Experiment gives CdSb (Pbca) a formation enthalpy of -14.4 kJ/mol, or -0.0746 eV/atom (298 K). CdSb (space group Pbca) was studied in r²SCANh, where its ΔHf equals -0.13 eV per atom.